compound & space group & case & method & remark & result \\
\hline
W2PtPd3 & - & (110) film, about 9 Å thick (on the ordered crystal's own axes) & r2SCAN & - & electronic density of states near the Fermi level (within about 0.2 eV) 0.537 states/eV per atom \\
monoclinic barium strontium calcium selenide Ba$_2$SrCaSe$_4$ & P2/m, no. 10 & As$_{\mathrm{Se}}$ center (next to 3 Ba, 2 Ca and 1 Sr), on 1 of 24 sublattice sites & r2SCAN & - & net spin magnetization integrated over the cell 1 μ_B; max. atomic spin moment m$_s$ 0.595 μ_B \\
trigonal magnesium boride Mg$_2$B & P$\bar{3}$m1, no. 164 & (11$\bar{2}$0) surface, slab thickness = 7.8 Å & MGGAC & - & E$_{vac}$ − E$_F$ 3.87 eV \\
triclinic InGa$_3$Al$_4$SbAs$_7$ & P1, no. 1 & - & PBEsol & - & reciprocal of the direction-averaged inverse hole effective mass 0.117 m_e; ΔE$_{mix}$ vs. C2 InGa$_3$Al$_4$As$_8$ and C2 InGa$_3$Al$_4$Sb$_8$ 15.23 meV/atom \\
tetragonal Ti$_2$Co$_2$Cu intermetallic & P4/mbm, no. 127 & (100) surface, slab thickness = 10.0 Å & PBEsol & - & electronic density of states near the Fermi level (within about 0.2 eV) 0.966 states/eV per atom \\
orthorhombic InAlBP$_3$ & Pmn2$_1$, no. 31 & (110) surface, slab thickness = 10.5 Å & HSE06 & - & average nearest-neighbour interatomic distance 2.203 Å; distance between the top and bottom atomic planes of the slab 9.991 Å; shortest interatomic distance 1.903 Å \\
Ba2CdB2O6 & - & (100) film, about 8 Å thick, with Sr for the outermost Ba & HSE12s & - & computed E$_g$^dir 4.458 eV \\
Ta3WS6Se2 & Imm2 & neutral Se-on-S antisite (next to 2 Ta and 1 W), 24-atom cell & optPBE-vdW & - & electronic density of states near the Fermi level (within about 0.4 eV) 0.520 states/eV per atom \\
orthorhombic UAu$_2$Al$_2$ intermetallic & Cmme, no. 67 & neutral Al$_{\mathrm{U}}$ center, simulation box of 30 atoms & PBEsol & not the ground state & average outward displacement of the defect's nearest neighbors 0.012 Å; largest displacement magnitude among host-lattice atoms 0.067 Å \\
tetragonal barium rhodium gallium arsenide BaRh$_2$GaAs & I4mm, no. 107 & (100) surface, slab thickness = 6.3 Å & HSE06 & - & computed VBM–CBM gap 0.00 eV \\
tetragonal MgHfZn intermetallic & P4/nmm, no. 129 & - & r2SCAN & - & lattice parameter a 3.277 Å; c 10.70 Å; ρ$_{calc}$ 7.750 g/cm^3; average nearest-neighbour interatomic distance 2.827 Å; shortest interatomic distance 2.799 Å \\
hexagonal ordered GaTe$_{0.5}$S$_{0.5}$ & P6$_3$mc, no. 186 & - & r²SCAN+D3(BJ) & - & lattice parameter a 3.841 Å; c 16.22 Å; ρ$_{calc}$ 4.794 g/cm^3; average nearest-neighbour interatomic distance 2.463 Å; average interlayer spacing 8.109 Å \\
Zn4SSe2Te & Amm2 & - & DD-RSH-CAM & - & computed largest energy gap near the Fermi level 1.958 eV; computed energy separation between the highest filled and lowest empty states 1.958 eV \\
tetragonal calcium nickel indium antimonide Ca$_2$Ni$_4$InSb$_3$ & P$\bar{4}$m2, no. 115 & neutral Va$_{\mathrm{Ca}}$ center, 30-atom supercell, referenced to the pure elements & HSE06 & doubtful: it includes the strain energy of another functional's geometry & defect formation enthalpy ΔH$_f$ 3.33 eV \\
hexagonal manganese copper germanide Mn$_3$Cu$_4$Ge$_2$ & P$\bar{6}$2m, no. 189 & - & SevenNet-0 (machine-learned potential) & - & C$_{44}$ 42.34 GPa; Poisson's ratio (Hill) 0.317; longitudinal sound velocity v$_l$ (polycrystalline) 4.165 km s⁻¹; shear sound speed (polycrystalline) 2.157 km s⁻¹; Debye temperature Θ$_D$ from the average sound velocity 307.2 K \\
TiMoVO6 & P42nm & (100) surface, 4.7 Å film & HSE06 & doubtful: this k-mesh is coarse for a metal & E$_{vac}$ − E$_F$ 5.03 eV \\
tetragonal HfZrTi$_2$Pd$_4$Cu$_4$Al$_4$ & I$\bar{4}$2m, no. 121 & - & LAK & - & electronic density of states near the Fermi level (within about 0.4 eV) 0.406 states/eV per atom \\
monoclinic calcium yttrium sulfide CaYS$_2$ & C2/m, no. 12 & - & PET-OMat-S (machine-learned potential) & - & cell volume per atom 22.0 Å³ per atom \\
Y2Pd2Pt4Si & C2/m & - & PET-MAD-S 1.6 (machine-learned potential) & - & cell volume per atom 17.7 Å³ per atom \\
triclinic InGaB$_2$As$_3$Sb & P1, no. 1 & - & r²SCAN+D3(BJ) & - & electronic density of states near the Fermi level (within about 0.4 eV) 0.090 states/eV per atom \\
In5SnSb3Te & P1 & neutral In vacancy (site 3 of 5), 30-atom cell, from the pure elements & PBEsol & - & defect formation enthalpy ΔH$_f$ 1.94 eV \\
Hg10SSeTe8 & P1 & Bi substituting for Te (site 7 of 8), 1 in 16 & r²SCAN+D4 & doubtful: it includes the strain energy of another functional's geometry & substitution energy E$_{sub}$ 1.18 eV \\
infinite-layer CaCuO$_2$ & - & Sn$_{\mathrm{Cu}}$ center, 12.5% Sn doping & r2SCAN & - & lattice parameter a 3.902 Å; c 3.147 Å; change in cell volume per atom 3.073 % \\
rhombohedral Zr$_2$PS$_2$ & R$\bar{3}$m, no. 166 & 2D slab, 1-layer & HSE06+D3(BJ) & - & E$_{vac}$ − E$_F$ 5.54 eV \\
barium indium lead phosphide Ba$_2$InPbP & - & (010)-cut slab, roughly 10 angstroms thick, using the ordered phase's crystallographic axes & PBEsol & - & E$_{vac}$ − E$_{VBM}$ 3.27 eV \\
trigonal Ge$_{10}$Si$_3$C$_3$ & P3m1, no. 156 & neutral Va$_{\mathrm{Si}}$ center (next to 4 Ge), simulation box of 48 atoms & r2SCAN & - & largest displacement magnitude among host-lattice atoms 1.887 Å \\
cubic SrPbCrReO$_6$ & F$\bar{4}$3m, no. 216 & - & r2SCAN & doubtful: it includes the strain energy of another functional's geometry & formation enthalpy -2.14 eV per atom \\
monoclinic indium aluminum gallium phosphide In$_6$AlGa$_3$P$_{10}$ & C2, no. 5 & - & GFN1-xTB (tight binding) & - & longitudinal sound velocity v$_l$ (polycrystalline) 5.170 km s⁻¹; shear sound speed (polycrystalline) 2.697 km s⁻¹; Debye temperature Θ$_D$ from the average sound velocity 309.4 K \\
tetragonal Rh$_3$Ni$_2$ intermetallic & I4/mmm, no. 139 & neutral Va$_{\mathrm{Ni}}$ center, simulation box of 25 atoms & HSE12 & doubtful: the cells may be in different spin or electronic states, so their differences needn't come from the stated change & electronic density of states near the Fermi level (within about 0.4 eV) 0.786 states/eV per atom \\
In4AlP3Sb2 & I-4m2 & - & PBEsol & - & wavenumber of the lowest-lying optical phonon at the Brillouin zone centre (negative if imaginary) 39.73 1/cm \\
delafossite CuAlO$_2$ & R$\bar{3}$m, no. 166 & - & r²SCAN+D3(BJ) & - & computed largest energy gap near the Fermi level 2.285 eV; computed energy separation between the highest filled and lowest empty states 2.285 eV \\
Ba2PtAs2 & C2/m & (010) surface, 4.3 Å film & HSE06 & - & E$_{vac}$ − E$_{CBM}$ 1.98 eV \\